At the r2SCAN+rVV10 level, one He atom in TiSi2O6 glass (at one cell's bottleneck, in a ring of 2 Ti, 4 Si and 6 O atoms, centred 2 Å from the nearest atom of the undisturbed glass, closest contact He to O 2.32 Å) (remark: not checked against measurements; a learned potential made the glass; counted from a lower form of the glass) shows a migration barrier from the lowest-energy site to the highest saddle point on the most favorable path through the glass of 0.31 eV.
At the r2SCAN meta-GGA level, the B-N pair (B(Ga)–N(i)) in GaN (gallium(III) nitride) (charge +2, Cs symmetry, local vibrational mode: the 6th highest of 11, mostly of atoms other than the defect's N and B, in a phonon gap) (remark: its lab check passed, but had no case like this) shows a wave number within the harmonic approximation of 520 cm⁻¹.
According to rev-vdW-DF2, an ordered monolayer of the amine C4H11N (R-NH2 → RNH2*, R = butyl) on bare tetragonal SrTiO3(001), TiO2-ended (3.3 molecules per nm², 1 per cell) (remark: this kind of calculation missed its lab check) has a SAM thickness (uncoated surface's top atom to molecules' top atom, H atoms excluded) of 4.3 Å.
At the detailed balance with unit sticking on rev-vdW-DF2 level, CH3Cl adsorbed on the Hf/N termination of HfN(100) (remark: this method missed its lab check on binding energies) shows a desorption rate constant at 200 °C, log10(k/s⁻¹) of 9.3, a desorption rate constant at 300 °C, log10(k/s⁻¹) of 10.2 and a desorption rate constant at 400 °C, log10(k/s⁻¹) of 10.8.
At the r2SCAN meta-GGA level, an O atom (bonded to 3 In and 1 Zn; 3.37 Å from the defect) at an O vacancy holding one H (charge +1; as H on metal; the missing O was bonded to 1 In, 1 Ga and 1 Zn; nearest metals Ga at 1.8 Å, Zn at 2.0 Å, In at 2.2 Å, In at 3.3 Å and In at 3.7 Å) in amorphous In-Ga-Zn-O (In:Ga:Zn = 10:1:1) (remark: such values missed their lab check; a learned potential made the glass; the structure isn't a minimum in HSE06) shows a ¹⁷O QCC (C_Q) of 2.24 MHz and an asymmetry parameter of the nuclear quadrupole interaction of 0.31.
According to r2SCAN+rVV10, a surface Ru atom (bonded to 9 Ru, and to W of the adsorbate; 1.3 Å below the adsorbate-free surface's top heavy atom) beside reacted WCl6 (split into Cl4W (on O and Ru) and 2 × Cl (on Ru)) on O(2×2)/Ru(0001) surface with hcp-site O at 1/4 ML coverage (coverage 0.99 per nm²) (remark: other products may be lower) has a shortest Ru-Ru bond distance of 2.51 Å, a largest bond length d(Ru–Ru) of 2.75 Å and a surface–adsorbate Ru–W bond length of 2.53 Å.
At the LAK ΔSCF on r2SCAN geometries level, a Ga atom (with a share of the trapped electrons; neighbours O at 1.86, 1.98 and 1.99 Å; nearest metal Zn at 2.36 Å; 3.17 Å from the defect) at interstitial H (charge -1; as a hydroxyl; nearest metals Zn at 2.2 Å, Ga at 2.2 Å, In at 2.7 Å, Zn at 2.8 Å and Ga at 3.1 Å) in amorphous In-Ga-Zn-O (In:Ga:Zn = 1:2:1) (remark: not checked against measurements; a learned potential made the glass; metals trap two of the electrons, and in HSE06 such forms are almost never as stable as charge +1; without the cell's charged background, about 0.2 eV higher per unit of positive charge) shows a Ga 2p core-level shift (CLS) from the mean Ga binding energy in the pristine film of -0.66 eV.
According to r2SCAN on HSE06 geometries, substitutional Zn on the B site in boron nitride (No. 216) (charge 0, spin 1/2, about C3v symmetry, nucleus: N with 3 B at 1.53 Å and 1 Zn at 1.86 Å, with the most spin) (remark: in a test radical the isotropic part was over 25% off the all-electron value) has an isotropic ¹⁴N hfcc of 20.9 MHz and a nitrogen-14 anisotropic hyperfine parameter (A∥ − a)/2 of 17.9 MHz.